W2CoAg (Pmm2) (under an applied pressure of 6 GPa) was studied in DFT-PBEsol, where its density of states N(E) averaged over approximately E_F ± 0.2 eV equals 0.790 states/eV per atom and its average Fermi velocity equals 3.319 10⁵ m/s.